{"formula": "CuAu5", "sg": "P4/mmm", "xc": "r2SCAN meta-GGA", "per-atom electron population of the occupied Cu(3d) states": 9.8, "normalized first moment of the occupied Cu 3d projected density of states about EF [eV]": -2.53, "per-atom electron population of the occupied Au(5d) states": 9.8, "normalized first moment of the occupied Au 5d projected density of states about EF [eV]": -4.38}
{"formula": "CeHTe", "sg": "P-6m2", "xc": "r2SCAN meta-GGA", "per-atom electron population of the occupied Ce(5d) states": 2.0, "per-atom electron population of the occupied Ce(4f) states": 1.2, "VBM-referenced center of mass of the occupied Ce 4f partial DOS [eV]": -0.29, "per-atom electron population of the occupied H(1s) states": 1.2, "VBM-referenced center of mass of the occupied H 1s partial DOS [eV]": -3.43, "per-atom electron population of the occupied Te(5s) states": 1.6}
{"formula": "KCdIrCl6", "sg": "P312", "xc": "r²SCAN+rVV10", "per-atom electron population of the occupied K(3p) states": 6.0, "VBM-referenced center of mass of the occupied K 3p partial DOS [eV]": -12.61, "per-atom electron population of the occupied Cd(4d) states": 10, "VBM-referenced center of mass of the occupied Cd 4d partial DOS [eV]": -7.67, "per-atom electron population of the occupied Ir(5d) states": 7.4, "VBM-referenced center of mass of the occupied Ir 5d partial DOS [eV]": -2.12}
{"formula": "tetragonal Ru₅WTi₄", "sg": "P4/mmm", "xc": "r2SCAN meta-GGA", "per-atom electron population of the occupied Ti(3d) states": 2.7, "normalized first moment of the occupied Ti 3d projected density of states about EF [eV]": -2.98, "per-atom electron population of the occupied W(5d) states": 4.8, "normalized first moment of the occupied W 5d projected density of states about EF [eV]": -3.34, "per-atom electron population of the occupied Ru(4d) states": 7.3, "normalized first moment of the occupied Ru 4d projected density of states about EF [eV]": -3.33}
{"formula": "tetragonal Ni₁₂WGe₃", "sg": "P4/mmm", "xc": "r2SCAN meta-GGA", "per-atom electron population of the occupied W(5d) states": 5.0, "normalized first moment of the occupied W 5d projected density of states about EF [eV]": -4.24, "per-atom electron population of the occupied Ni(3d) states": 8.9, "normalized first moment of the occupied Ni 3d projected density of states about EF [eV]": -2.39, "per-atom electron population of the occupied Ge(4s) states": 1.5, "normalized first moment of the occupied Ge 4s projected density of states about EF [eV]": -10.12}
{"formula": "monoclinic UPm₂Rb₂S₆", "sg": "C2/m", "xc": "r²SCAN+rVV10", "per-atom electron population of the occupied S(3p) states": 4.7, "VBM-referenced center of mass of the occupied S 3p partial DOS [eV]": -2.57}
{"formula": "orthorhombic LaCa₃Te₄", "sg": "Cmmm", "xc": "r²SCAN+rVV10", "per-atom electron population of the occupied La(5d) states": 2.2, "per-atom electron population of the occupied La(4f) states": 0.2, "normalized first moment of the occupied La 4f projected density of states about EF [eV]": -2.85, "per-atom electron population of the occupied Te(5s) states": 1.8, "normalized first moment of the occupied Te 5s projected density of states about EF [eV]": -12.25, "per-atom electron population of the occupied Te(5p) states": 5.1}
{"formula": "CuAmOS", "sg": "P4/nmm", "xc": "r2SCAN meta-GGA", "per-atom electron population of the occupied O(2p) states": 4.7, "normalized first moment of the occupied O 2p projected density of states about EF [eV]": -4.09, "per-atom electron population of the occupied S(3p) states": 4.8, "normalized first moment of the occupied S 3p projected density of states about EF [eV]": -4.17}